Crystal; Space group; Functional; Result
ordered Ge0.125Si0.875; Pmma; DFT-r2SCAN; "computed maximum gap around the Fermi energy 0.696 eV; computed occupied-unoccupied gap 0.696 eV"
BaZnSeS; P2/m; optB88-vdW; energy of mixing ΔE_mix (reference states: BaZnSe2 and BaZnS2, both in space group P42/m) -5.271 meV per atom